{"formula": "orthorhombic N₅Ta₃", "sg": "Cmcm", "xc": "an independent-particle absorption spectrum (r²SCAN, shifted to HSE06's gap)", "Δn(589 nm)": 0.174, "real part of the complex refractive index at 589 nm": 3.21, "calculated absorption onset relative to the band gap [eV]": 0.22}
{"formula": "tetragonal Al₂SrTe₄", "sg": "I422", "xc": "an independent-particle absorption spectrum (r²SCAN, shifted to HSE06's gap)", "Δn(589 nm)": 0.248, "real part of the complex refractive index at 589 nm": 2.77, "calculated absorption onset relative to the band gap [eV]": 0.91}
{"formula": "rhombohedral HgO₃Ti", "sg": "R3c", "xc": "an independent-particle absorption spectrum (r²SCAN, shifted to HSE06's gap)", "Δn(589 nm)": 0.189, "real part of the complex refractive index at 589 nm": 2.64, "calculated absorption onset relative to the band gap [eV]": 0.76}
{"formula": "cubic F₃Sn", "sg": "Fm3̄m", "xc": "an independent-particle absorption spectrum (r²SCAN+rVV10, shifted to HSE06's gap)", "Δn(589 nm)": 0.000, "real part of the complex refractive index at 589 nm": 1.59, "calculated absorption onset relative to the band gap [eV]": 0.56}
{"formula": "cubic OSeZr", "sg": "P2₁3", "xc": "an independent-particle absorption spectrum (r²SCAN, shifted to HSE06's gap)", "Δn(589 nm)": 0.000, "real part of the complex refractive index at 589 nm": 2.94, "calculated absorption onset relative to the band gap [eV]": 0.67}
{"formula": "orthorhombic Br₂Ga", "sg": "Pnna", "xc": "an independent-particle absorption spectrum (r²SCAN+rVV10, shifted to HSE06's gap)", "Δn(589 nm)": 0.044, "real part of the complex refractive index at 589 nm": 2.10, "calculated absorption onset relative to the band gap [eV]": 0.41}
{"formula": "orthorhombic GeTe", "sg": "Cmc2₁", "xc": "an independent-particle absorption spectrum (r²SCAN+rVV10, shifted to HSE06's gap)", "Δn(589 nm)": 2.559, "real part of the complex refractive index at 589 nm": 5.51, "calculated absorption onset relative to the band gap [eV]": 0.44, "measured": "GeTe (R3m): refractive index = 6"}
{"formula": "Rb2MgCdSb2", "sg": "P-6m2", "xc": "an independent-particle absorption spectrum (r²SCAN+rVV10, shifted to HSE06's gap)", "Δn(589 nm)": 0.736, "real part of the complex refractive index at 589 nm": 3.19, "calculated absorption onset relative to the band gap [eV]": 0.01}